Computed values

According to r²SCAN, oxygen vacancy in low-density amorphous InGaZnO₄ (5.53 g/cm³) (remark: a learned potential made the glass; not checked against measurements) has a standard deviation over samples of the long-range migration barrier from the deepest site, charge +2 of 0.18 eV.